| Crystal | Case | Functional | Remark | Result |
|---|---|---|---|---|
| AlH(acac) adsorbed on Al-terminated θ-CuAl2(001) | acac: acetylacetonate | RPBE//rev-vdW-DF2 | the same calculation in rev-vdW-DF2 missed its lab check; the surface itself rearranges | formation energy (reference phases: Al(s), CH₄(g), H₂O(g), H₂(g)) 4.52 eV |
| adsorbed CH₃CH(C)CH₃ on Al/Co-terminated CoAl(110) | - | r²SCAN+rVV10//rev-vdW-DF2 | the same calculation in rev-vdW-DF2 missed its lab check; the slab's lower magnetic state isn't used | E_form using CH₄ gas and H₂ gas as references 2.46 eV |
| atomic O adsorbed on Ir(111) precovered with 1.9 CH2CHCH2 per nm² | 1.03 nm² cell | rev-vdW-DF2 | this method missed its lab check on clean surfaces | E_form using H₂O gas and H₂ gas as references 0.46 eV; weakening of adsorption relative to the clean surface (positive if weaker) 0.02 eV |
| F_O in amorphous In-Ga-Zn-O (In:Ga:Zn = 1:2:1) | O position with an original first shell of Ga at 1.83 Å, In at 2.06 Å and Zn at 2.19 Å, E_C − E_F = 0, w.r.t. ½F₂ and ½O₂ | HSE06 (relaxed in HSE06) | a learned potential made the glass; not checked against measurements; one site in one model; may include the glass's own relaxation; includes a lasting rearrangement of the glass | formation energy at charge -1 0.08 eV |
| CH₃CHOH on Ru(0001) precovered with 1.3 ethylbenzene molecules per nm² | 1.59 nm² cell, PhEt: ethylbenzene | RPBE//rev-vdW-DF2 | the same calculation in rev-vdW-DF2 missed its lab check on clean surfaces | ΔE_f (vs. CH₄(g), H₂O(g), H₂(g)) 2.68 eV |
| Cl on O's site in amorphous In-Ga-Zn oxide (In:Ga:Zn = 1:1:2) | at an O site originally bonded to Zn at 1.97 Å, Zn at 2.07 Å, In at 2.13 Å, In at 2.29 Å, Fermi level at the conduction band minimum, against ½Cl2 and ½O2 | HSE06 (relaxed in HSE06) | a learned potential made the glass; not checked against measurements; one site in one model | formation energy at charge +1 1.73 eV |
| interstitial-type O defect near the boundary of non-crystalline Al₂O₃ on non-crystalline InGa₃Zn₂O₈ | 0.9 Å into the amorphous InGa3Zn2O8 from interface 2, bonded to 1 Al + 1 In + 1 O at charge +2, bonded to 1 Ga + 1 In + 1 Zn at charge -2, Fermi level at the VBM of amorphous InGa3Zn2O8, against O2 molecules | HISS | one site in one model; not converged with the cell's size; not checked against measurements | formation energy of the defect with charge q = +2 -1.52 eV |
| interstitial H near the interface of amorphous Al2O3 on amorphous In3GaZn2O8 | 0.5 Å into the amorphous In3GaZn2O8 from interface 1, bonded to 1 O at charge +1, bonded to 1 Ga + 1 Zn at charge -1, Fermi level at the VBM of amorphous In3GaZn2O8, against H2 molecules | DFT (r2SCAN) | one site in one model; not checked against measurements | formation energy of the defect with charge q = +1 -2.44 eV; formation energy of the defect with charge q = 0 2.23 eV; formation energy of the defect with charge q = -1 3.43 eV |
| chlorine substituting for oxygen in amorphous indium zinc oxide with In:Zn = 5:1 | O site originally coordinated by three In at 2.10, 2.11 and 2.15 Å, Fermi level at the CBM, relative to ½Cl₂ and ½O₂ | hybrid DFT (HSE06) | a learned potential made the glass; not checked against measurements; one site in one model; may include the glass's own relaxation | formation energy at charge +1 0.93 eV |
| CCHCHCC surface species on a RuAl(100) slab with aluminum termination | - | rev-vdW-DF2 | this method missed its lab check | E_form using CH₄ gas and H₂ gas as references 7.57 eV |
| oxygen interstitial defect in amorphous In-Ga-Zn oxide of metal composition In:Ga:Zn = 5:1:3 | at a site where it rests at charge 0 as a peroxide ion, with O bonded to Zn at 2.02 Å, Zn at 2.03 Å, In at 2.40 Å, and O bonded to In at 2.13 Å, In at 2.14 Å, Fermi level at the conduction band minimum, against ½O2 | HISS | a learned potential made the glass; not checked against measurements, and a related check on crystals missed; a single hole may be bound too weakly; one site in one model; includes a lasting rearrangement of the glass | formation energy at charge -1 0.12 eV |
| interstitial oxygen in amorphous indium zinc oxide (In:Zn = 1:2) | at a site where it rests at charge 0 as a peroxide ion, with O bonded to Zn at 1.97 Å, Zn at 2.08 Å, and O bonded to In at 2.13 Å, In at 2.23 Å, Zn at 2.42 Å, Fermi level at the conduction band minimum, against ½O2 | hybrid DFT (HSE06) | a learned potential made the glass; not checked against measurements, and a related check on crystals missed; one site in one model | formation energy at charge 0 1.14 eV; formation energy at charge -2 0.36 eV |
| CH2CH2I adsorbed on Mo(110) precovered with 2.7 CH2CHCH2 per nm² | 1.12 nm² cell | RPBE//rev-vdW-DF2 | the same calculation in rev-vdW-DF2 missed its lab check on clean surfaces | ΔE_f (vs. CH₄(g), HI(g), H₂(g)) 2.09 eV |
| interstitial H near the interface of Al2O3 on As-terminated In0.5Ga0.5As(001) | 1.3 Å into the In0.5Ga0.5As from interface 2, the lower As-terminated (001) face of In0.5Ga0.5As against Al2O3, bonded to 1 As at charge +1, bonded to 1 As at charge -1, Fermi level at the VBM of In0.5Ga0.5As, against H2 molecules | hybrid DFT (HSE06) | one site in one model; not checked against measurements | formation energy of the defect with charge q = +1 -0.66 eV |
| an O vacancy in amorphous In-Ga-Zn oxide (In:Ga:Zn = 2:3:1) | mean over 4 sites with 2 In + 1 Ga + 1 Zn around the O site, Fermi level at the conduction band minimum, against ½O2 | hybrid DFT (HSE06) | a learned potential made the glass; not checked against measurements | formation energy at charge +2 2.87 eV |
| SiBrI adsorbed on Si-terminated HfSi(210) (axes b < c < a) | - | r²SCAN+rVV10//rev-vdW-DF2 | the same calculation in rev-vdW-DF2 missed its lab check | E_form using HBr, SiH₄, HI and H₂ gases as references -3.11 eV |